At the r2SCAN level, the CsSrCl3 (100) surface (P4/mbm) (11.6 Å slab) shows a surface energy per unit area of 0.27 J m-2.

At the PBEsol level, the point defect La_Fe^{0} (7-fold site) in LaFe3Ge2 (P63/mmc) (vs. pure elements, 36 atoms/cell) shows an E_f of 2.53 eV.

According to r²SCAN+D3(BJ), a two-dimensional structure of WMoS2Te2 (P2/m) (1 ML) has an enthalpy of formation of -0.44 eV per atom.

According to HSE06, the (110) surface of Sc8C2N3 (C2/m) (11.0 Å film) (remark: doubtful: it includes the strain energy of another functional's geometry) has a surface energy per unit area of 1.74 J m-2.

According to HSE06, the MoPt5 (10-10) surface (P-62m) (16.6 Å slab) has a work function of 5.28 eV.

According to PBEsol, the point defect O_i^{0} in BaIr2 (P4332) (supercell of 24 atoms, under iridium-rich conditions) has an E_f of -1.86 eV.

At the vdW-DF3-opt1 level, the Hf2Zr2TiN5 (110) surface (I4mm) (9.0 Å slab) shows a calculated band-gap energy of 0.00 eV.

At the optB86b-vdW level, a sheet of Hf2TiSe6 (P-31m) (4 layers) shows an E_vac − E_CBM of 5.42 eV.

According to PBEsol+D3(BJ), the point defect V_In^{0} in InGaAl2O6 (R-3) (40-atom host supercell) has a net spin magnetic moment per cell of 3 Bohr magnetons and a largest atomic spin magnetic moment of 0.266 Bohr magnetons.

At the MS-B86bl level, V2FePt6 (P-62m) (remark: not the ground state) shows a N(E) within ~0.4 eV of EF of 0.751 states/eV per atom, a spin polarization P close to the Fermi level of -4.68 % and a largest atomic spin magnetic moment of 3.047 Bohr magnetons.

According to r2SCAN, the point defect Sb_Si in MnCo2Si (P4/mmm) (1/8 substitution) has an a-axis length of 3.929 angstrom, a cell length c of 2.919 angstrom, an average nearest-neighbor distance at the 14-coordinate dopant site of 2.673 angstrom and a change in cell volume per atom of 2.846 %.

According to optB88-vdW, Nb5Se4 (I4/m) has a N(E) within ~0.4 eV of EF of 0.563 states/eV per atom.

At the r2SCAN level, the MnRhNiAl (110) surface (F-43m) (4.1 Å slab) shows a work function of 4.60 eV.

At the r2SCAN level, C substituting for N in Fe3PtN (R-3m) (1 in 7) shows a N(E) within ~0.4 eV of EF of 0.680 states/eV per atom, a spin polarization P close to the Fermi level of -71.99 %, a net spin magnetic moment per cell of 61.79 Bohr magnetons and a largest atomic spin magnetic moment of 2.820 Bohr magnetons.

At the r2SCAN level, the (110) surface of PtAgCu2 (P4/mmm) (3.9 Å film) (remark: doubtful) shows a N(E) within ~0.2 eV of EF of 0.404 states/eV per atom.

At the LDA level, the Ti4In (010) surface (Immm) (5.8 Å slab) shows a work function of 3.39 eV.

At the v2-sregTM level, vanadium at the Mn position in MnCoGe (P63/mmc) (25% V-doped) (remark: doubtful) shows a N(E) within ~0.4 eV of EF of 0.783 states/eV per atom, a spin polarization P close to the Fermi level of -19.11 %, a net spin magnetic moment per cell of 8.428 Bohr magnetons and a largest atomic spin magnetic moment of 2.855 Bohr magnetons.

According to r2SCAN, the point defect Ga_Nb (12-fold site) in Nb5Te4 (I4/m) (1/25 substitution) has a ΔE_sub of -0.36 eV.

At the HSE06 level, Ag4Ga4TeSSe6 (P1) (remark: doubtful: it includes the strain energy of another functional's geometry) shows an enthalpy of formation of -0.43 eV per atom.

Experiment gives undoped InGaO3 (β-Ga2O3 type, C2/m) a band gap of 3.3 eV (approximate). According to DD-r²SCANH, the point defect As_Ga in hexagonal InGaO3 (P63/mmc) (1/6 substitution) has a calculated largest spacing between adjacent energy levels near the Fermi level of 2.896 eV and a calculated energy separation between the highest filled and lowest empty states of 2.896 eV.

At the PBEsol level, the point defect P_Ga^{0} (site 2 of 5) in In3Ga5P7As (Cm) (vs. pure elements, 32 atoms/cell) (remark: doubtful: it relaxed to a cell whose proportions differ from the given one's by over 8%) shows an E_f of 2.02 eV.

At the SG4 level, Zn substituting for Pt in RhPtSi (F-43m) (1 in 8) shows a ΔE_sub of 1.01 eV.

According to HISS, Ta2Pt4Ni3 (C2/m) has a calculated band-gap energy of 0.00 eV.

According to r2SCAN, Sr4BiTe2Br (I4/mmm) has an a-axis length of 6.675 angstrom and a cell length c of 13.49 angstrom.

In the lab, bulk AgInSe2 (chalcopyrite, I-42d) shows a band gap of 1.24 eV (direct). According to r2SCAN, the chalcopyrite AgInSe2 (110) surface (I-42d) (6.4 Å slab) has a calculated direct band gap of 1.736 eV.

At the N12 level, Ru2B3 (P63/mmc) shows a N(E) within ~0.4 eV of EF of 0.220 states/eV per atom.

At the LDA level, a (100) thin film of Au4Ag5In (around 7 Å in thickness, indices relative to the ordered structure's axes, outermost Ag exchanged for Cu) (remark: doubtful) shows a N(E) within ~0.2 eV of EF of 0.303 states/eV per atom.

According to PET-OMat-S (machine-learned potential), TaNi2Al3 (P4/mmm) has a VRH shear modulus G of 75.22 GPa, a polycrystalline Young's modulus (Hill) of 194.9 GPa, a second-order elastic constant C11 of 245.3 GPa, a second-order elastic constant C12 of 95.44 GPa, a second-order elastic constant C13 of 138.8 GPa and a second-order elastic constant C33 of 192.7 GPa.

At the r2SCAN level, a (10-11) thin film of Fe3SnGe (around 8 Å in thickness, indices relative to the ordered structure's axes, outermost Fe exchanged for Co) (remark: doubtful) shows a work function of 4.74 eV.

At the HSE06 level, the (100) surface of YFe2GeP (I4mm) (7.7 Å film) (remark: doubtful) shows a work function of 4.00 eV.

At the BEEF-vdW level, Ca3In12Sn (P4/mmm) shows a N(E) within ~0.4 eV of EF of 0.495 states/eV per atom.

According to PBEsol, the (110) surface of Ti3Fe4Ga (P4/mmm) (6.2 Å film) has a surface energy per unit area of 2.61 J m-2.